amorphous indium zinc oxide with an atomic In:Zn ratio of 1:1, O atom (bonded to 3 In and 1 Zn; 3.56 Å from the defect) at interstitial H (charge +1; as a hydroxyl; nearest metals Zn at 2.5 Å, Zn at 2.6 Å, Zn at 2.6 Å, Zn at 2.7 Å and Zn at 2.7 Å) by r2SCAN meta-GGA (remark: not checked against measurements; a learned potential made the glass; the structure isn't a minimum in HSE06; includes a lasting rearrangement of the glass; without the cell's charged background, about 0.2 eV higher per unit of positive charge; with the core hole its sign may differ) -> initial-state ΔBE(O 1s) vs. the O mean in the defect-free film -0.20 eV, initial-state ΔBE(O 1s) vs. the same atom without the defect -0.09 eV
aqueous cleavage of the Ge-O bond of GeH(GeH3)2-OH (a cluster model of germanium) by H2O2 (keeping its O-O bond), associative attack at 1 molar etchant, with 3 more water molecules included explicitly by ωB97M-V/SMD//B3LYP-D4 (remark: this method missed its lab check) -> gas-phase electronic contribution to ΔG‡ at 25 °C 28.8 kJ mol⁻¹, continuum solvation contribution to the Gibbs energy of activation at 25 °C 15.9 kJ mol⁻¹, zero-point vibrational energy (ZPVE) contribution to the Gibbs energy of activation at 25 °C -3.0 kJ mol⁻¹, thermal enthalpy term in the activation free energy at 25 °C -3.9 kJ mol⁻¹, −TΔ‡S (25 °C) 61.8 kJ mol⁻¹
CoCp(CO)2/SiHCl$_{3}$/H$_{2}$ thermal ALD process for CoSi on Co/Si-terminated CoSi(100), doses: 10 Pa for 2 s then 100 Pa for 10 s then 100 Pa for 10 s, with 5 s purges by a mean-field microkinetic model on RPBE//rev-vdW-DF2 (worse than guessing on published processes) (remark: this model missed its lab check; growth from the precursor alone may be false; the model has no sink for the precursor's carbon, so any that stays limits growth; some by-products' volatility is assumed; self-limited growth, with solid C favoured) -> net Co growth per cycle at 300 °C 1.1 atoms/nm², net Si growth per cycle at 300 °C 0.93 atoms/nm²
a-SiO$_{2}$ with a surface OH coverage of 4.1 per nm², reaction WF6 → WF5* + F* at a full inhibitor layer of acetic acid (bound by AcOH + OH* → C2H3O2* + H2O; 3.4 per nm²), less one molecule per cell,, lateral cell area 1.45 nm², under 10 Pa of gas by transition-state theory on optB88-vdW//r2SCAN+rVV10 (remark: not checked against measurements; one patch of a glass that a learned potential made; the slab has a lower form; with estimated vibrations) -> log10 k$_{fwd}$ (k$_{fwd}$ in s⁻¹, adsorbed reactant) at 400 °C 0.9
non-crystalline In–Ga–Zn oxide with [In]:[Ga]:[Zn] = 3:2:1, O atom (bonded to 3 In and 1 Zn; 2.99 Å from the defect) at an O vacancy (charge 0; the missing O was bonded to 2 In and 1 Ga; nearest metals In at 1.7 Å, In at 1.8 Å, Ga at 2.4 Å, In at 3.0 Å and Ga at 3.4 Å) by r2SCAN meta-GGA (remark: not checked against measurements; a learned potential made the glass; with the core hole its sign may differ) -> initial-state ΔBE(O 1s) vs. the O mean in the defect-free film 0.03 eV, initial-state ΔBE(O 1s) vs. the same atom without the defect 0.11 eV
a-Ta$_{2}$O$_{5}$ with a surface OH coverage of 4.7 per nm², reaction O-H* + HfCpCl3 → O-Hf(C5H5)Cl2* + HCl (HfCpCl3 = trichloro(cyclopentadienyl)hafnium), supercell area of 1.27 nm² by r2SCAN+rVV10 (remark: one patch of a glass that a learned potential made; other bonds change too; the slab has a lower form) -> partial charge of the reacting O atom at the transition state from Bader analysis -1.26 e, partial charge of the reacting H atom at the transition state from Bader analysis 0.49 e, partial charge of the reacting Hf atom at the transition state from Bader analysis 2.41 e, partial charge of the reacting Cl atom at the transition state from Bader analysis -0.59 e
pristine Cu(111), ordered monolayer of the alcohol C4H10O (R-OH → RO* + ½ H2, R = butyl) by rev-vdW-DF2 (remark: this kind of calculation missed its lab check) -> most favourable monolayer density in terms of energy per molecule (of 3.64, 4.55 and 5.21) 3.64 molecules/nm²
dissociation of adsorbed AlHF into adsorbed AlF and H on Ir(111) by harmonic transition-state theory on rev-vdW-DF2 (remark: this method missed its lab check on barriers; a bond is so stretched that an adsorbate may be little more than its pieces; no saddle was found on the path) -> log₁₀ of the forward rate constant k$_{f}$ (s⁻¹) at 200 °C 12.0, log₁₀ of the forward rate constant k$_{f}$ (s⁻¹) at 300 °C 12.3, log₁₀ of the forward rate constant k$_{f}$ (s⁻¹) at 400 °C 12.6
ZrHfO$_{4}$ (No. 7), Ga incorporated on the Hf sublattice, polar orthorhombic phase, Hf and Zr in alternate (001) planes, charge +1, spin 1, about C1 symmetry, nucleus: O with 1 Hf at 2.05 Å and 2 Zr at 2.05 to 2.17 Å, 2.77 Å from the atom with the most spin by r2SCAN on HSE06 geometries (remark: a lower, rearranged state exists; in a test radical the isotropic part was over 25% off the all-electron value) -> ¹⁷O A$_{iso}$ -5.10 MHz, ¹⁷O axial hyperfine parameter b with A∥ = a + 2b -3.90 MHz
hydroxylated monoclinic HfO$_{2}$($\bar{1}$11) surface (2.3 terminal OH/nm², 2.3 bridging OH/nm²), C atom (in C6H6N; bonded to N and 2 C) of the adsorbed product of the step OH* + aniline → NHPh* + H2O, surface coverage 0.76 nm⁻² by PBEsol ΔSCF on r2SCAN+rVV10 geometries (remark: not checked against measurements; the product may have lower forms) -> ΔBE(C 1s) vs. C bonded to N and 2 C in C6H5NH2(g) -0.93 eV
amorphous Si$_{3}$N$_{4}$ with surface densities of 4.3 NH$_{2}$ and 4.3 NH per nm², reaction NH2* + CF3C2H4SH → C3H4F3S* + NH3, supercell area of 1.16 nm² by rev-vdW-DF2//r2SCAN+rVV10 (remark: not checked against measurements; its edge-sharing tetrahedra may be unusually reactive; one patch of a glass that a learned potential made; the slab has a lower form) -> reaction energy from the separated reactants to the adsorbed products -0.86 eV, reaction energy including product desorption, relative to the separated reactants -0.35 eV, energy of desorption of the volatile product 0.51 eV
H_i in low-density a-InGaZnO$_{4}$ (ρ = 5.53 g/cm³), H attached to Zn (1.65 Å) and a second Zn (1.72 Å), 2.73 Å from the closest O, charge state q = -1 by r2SCAN meta-GGA (remark: a learned potential made the glass; this method's wavenumbers just missed their lab check) -> highest-frequency H vibrational mode (harmonic) 1541 cm-1, net atomic charge of H from Bader analysis -0.43 e
t-phase Hf$_{0.5}$Zr$_{0.5}$O$_{2}$ (P42/nmc) with 3.12% Mg (cation-site basis) and 1.56% compensating O vacancies (O-site basis), lattice-matched to the polar phase's (111) plane under -1% biaxial strain, own minimum-energy orientation, cation disorder from a single Zr$_{16}$Hf$_{15}$MgO$_{63}$ SQS by r2SCAN meta-GGA (remark: not checked against measurements; the tetragonal cell is distorted, and is tetragonal only on average) -> mean optical dielectric constant 4.83
non-crystalline In–Ga–Zn oxide with [In]:[Ga]:[Zn] = 4:2:3, Ga atom (bonded to 4 O; 3.88 Å from the defect) at interstitial H (charge +1; as a hydroxyl; nearest metals Zn at 2.3 Å, Zn at 2.4 Å, Zn at 2.8 Å, In at 2.9 Å and Zn at 2.9 Å) by HSE06 on r2SCAN geometries (remark: such values missed their lab check; a learned potential made the glass; the sign means little, as η is near 1) -> gallium-71 quadrupolar coupling C_Q 10.6 MHz
wurtzite GaN, vacancy–In defect pair (V$_\text{N}$–In$_\text{Ga}$), spin-polarized, total moment 0 μB at charge state +3 and 1 μB at charge state +2 by HSE06 hybrid DFT -> E(+2/+3) - E$_{VBM}$ 0.06 eV, E$_{CBM}$ - E(+2/+3) 3.15 eV
Al at the Σ19 (116)[1$\bar{1}$0] STGB in bcc Mo, on a Mo site at a distance of 3.3 Å from the grain boundary plane, 1 solute atom per 0.61 nm² of boundary by r2SCAN meta-GGA (remark: this method missed its lab check) -> solute segregation energy, referenced to a substitutional site in bulk Mo (negative values favour segregation) -0.15 eV
wz-CoO(0001) with 5.7 bridging OH nm⁻², as a model of the native oxide on cobalt, reaction MoO2Cl2 → MoO2Cl* + Cl*, lateral cell area 1.40 nm², under 10 Pa of gas by transition-state theory on HSE06-D3(BJ)//r2SCAN+rVV10 (remark: r2SCAN+rVV10 missed its lab check on sticking probabilities; includes a rearrangement of the surface; other bonds change too) -> Arrhenius E$_{a}$ of the reaction from the adsorbed state at 250 °C 0.52 eV, log10 k$_{fwd}$ (k$_{fwd}$ in s⁻¹, adsorbed reactant) at 250 °C 7.9, log10 of the gross forward rate per site in s⁻¹ at 250 °C, not corrected for the reverse reaction 4.2
V_O near the a-Al$_{2}$O$_{3}$/β-Ga$_{2}$O$_{3}$($\bar{2}$01) interface, 2.6 Å into the amorphous Al2O3 from interface 2, at a site bonded to 3 Al, Fermi level at the VBM of β-Ga2O3, against O2 molecules by HISS (remark: one site in one model; includes a wider rearrangement of the stack; not converged with the cell's size; a lower structure may be missing; not checked against measurements) -> defect formation energy in charge state +2 -2.54 eV
Al$_{0.25}$Ga$_{0.75}$N (10$\bar{1}$0) surface, otherwise clean, reaction Mg(C5H5)2(g) + NH2* → NH(MgC5H5)* + C5H6(g) (exchange with a surface group; the two bonds swap partners) at a surface Ga atom, H* on an N next to the site, 1.29 nm² cell by r2SCAN+rVV10 (remark: not checked against measurements; a higher saddle may lie on the way; crowded by its periodic images; one random arrangement of the alloy; the saddle covers only a later part of the step) -> activation energy from the start of the reaction path 1.71 eV, transition-state energy relative to the separated reactants -1.78 eV, reverse barrier from the adsorbed products 0.57 eV
the gas-phase dissociative ionization e⁻ + SbOF2 → SbF2 + O⁺ + 2 e⁻ by r2SCAN-D4//ωB97X-D3(BJ) (remark: not checked against measurements) -> thermodynamic threshold (T = 0 K) 17.03 eV
hydroxylated bixbyite In$_{2}$O$_{3}$(111) (3.4 bridging OH/nm²) after adsorption of 4.5 HF/nm², removal of one surface atom as InF3(g), cell area 1.78 nm² by rev-vdW-DF2//r2SCAN+rVV10 (remark: not checked against measurements; a rebuilt layer, which a real surface needn't reach; an upper bound) -> lowest-energy removal cost among the sites examined, any ligands taken off the surface 5.00 eV
single Co atom on freestanding graphene containing a 21.8° tilt grain boundary composed of 5-7 rings by rev-vdW-DF2 on r2SCAN+rVV10 geometries (remark: not checked against measurements; assumes that the spin changes freely) -> penetration barrier through the sheet from the landing site 3.47 eV
dimerized Si$_{0.5}$Ge$_{0.5}$(100) with OH at the Si end and H at the Ge end of each dimer, on alternating sides of the row, etch step (*Ge)(*GeH)(*Si)Si(OH) + HF(g) + H2O(g) → (*Ge)(*GeH)SiF(OH) + *SiH + H2O(g) (HF breaking the Si-Si back bond, with H2O as the proton's relay), initial d(Si–O) = 1.66 Å, d(Si–Si) = 2.36 Å, d(Si–Ge) = 2.40 and 2.47 Å at the reacting Si, 2.36 Å bond cleaved, 1.22 nm² supercell by transition-state theory on rev-vdW-DF2//r2SCAN+rVV10 (remark: r2SCAN+rVV10 missed its lab check on barriers; one random arrangement of the alloy; other bonds change too) -> log₁₀ of the surface reaction rate constant k (s⁻¹) from the adsorbed state at 25 °C -9.9, log₁₀ of the surface reaction rate constant k (s⁻¹) from the adsorbed state at 250 °C -0.5, log₁₀ of the surface reaction rate constant k (s⁻¹) from the adsorbed state at 600 °C 4.6
reaction ScBr* → Sc* + Br* on Al/Sc-terminated Al3Sc(111) precovered with 13.8 Al per nm², A = 1.16 nm² by harmonic transition-state theory on rev-vdW-DF2 (remark: this method missed its lab check on clean surfaces' barriers) -> log₁₀ of the forward rate constant k$_{f}$ (s⁻¹) at 200 °C -0.8, log₁₀ of the forward rate constant k$_{f}$ (s⁻¹) at 300 °C 1.5, log₁₀ of the forward rate constant k$_{f}$ (s⁻¹) at 400 °C 3.1, base-10 logarithm of the per-site reverse rate constant in s⁻¹ at 300 °C and unit coverages 11.3
clean TiN(100) surface, MoOF4 adsorbed on a full inhibitor layer of aniline (bound by aniline → C6H6N* + ½ H2; 4.5 per nm²), less one molecule per cell,, supercell area of 1.78 nm² by transition-state theory on r2SCAN+rVV10 (remark: not checked against measurements; with estimated vibrations) -> Arrhenius activation energy for molecular desorption (400 °C) 3.71 eV, log10(ν$_{des}$ / s⁻¹) for desorption of the intact molecule at 400 °C 18.4, log10[k$_{des}$,mol (s⁻¹)] at 250 °C -17.4, log10[k$_{des}$,mol (s⁻¹)] at 400 °C -9.4, log10[k$_{des}$,mol (s⁻¹)] at 550 °C -4.3
gas-phase dissociative electron attachment e⁻ + Nb(O)Me → NbO⁻ + CH3 by B2GP-PLYP-D3(BJ)//ωB97X-D3(BJ) (remark: not checked against measurements; spin-contaminated) -> thermodynamic threshold (T = 0 K) 1.54 eV
Zn-doped polar orthorhombic ZrO$_{2}$ (Pca2₁) with Zn on 9.38% of cation sites and charge-compensating vacancies on 4.69% of O sites, cell relaxed to zero stress, single Zr$_{29}$Zn$_{3}$O$_{61}$ SQS, all units switched together through Pbcm, oxygen penetrating the cation planes by DFT (PBEsol) (remark: not checked against measurements) -> ΔE$_{sw}$ (switching barrier) 133.6 meV per formula unit, E$_{reversed}$ − E$_{initial}$ (dopants fixed in place) 45.1 meV per formula unit, half of the polarisation reversal 2P_s along the c-axis 69.1 μC/cm2
dissociation of adsorbed acac into adsorbed CH$_{3}$C(O)CHC(CH$_{2}$)O and H on Ni(111), acac: acetylacetonate by optB88-vdW//rev-vdW-DF2 (remark: the same calculation in rev-vdW-DF2 missed its lab check) -> energy barrier for the surface reaction from the adsorbed initial state 0.74 eV
gaseous GaMe2(tBu), name: (tert-butyl)dimethylgallium by ωB97X-D3(BJ) -> minimum center–ligand bond length r(Ga–C) 1.973 Å, longest centre–ligand distance r$_{max}$(Ga–C) 1.990 Å, min ∠C-Ga-C 118 degrees, largest C–Ga–C bond angle 121 degrees
gas-phase dissociative electron attachment e⁻ + AsPhCl2 → AsPhCl + Cl⁻ by PBE0-D3(BJ)//ωB97X-D3(BJ) (remark: not checked against measurements) -> thermodynamic threshold (T = 0 K) -0.35 eV
gaseous SF4, name: sulfur tetrafluoride by ωB97X-D3(BJ) -> minimum center–ligand bond length r(S–F) 1.556 Å, longest centre–ligand distance r$_{max}$(S–F) 1.651 Å, min ∠F-S-F 88 degrees, largest F–S–F bond angle 173 degrees
Ti$_{5}$Si$_{3}$ (No. 193), Na diffusion by exchange with a vacancy, occupying the Ti lattice site, associated with a missing Ti atom by r2SCAN meta-GGA (remark: not checked against measurements) -> E$_{b}$(solute–vacancy), with E$_{b}$ > 0 for attraction 0.18 eV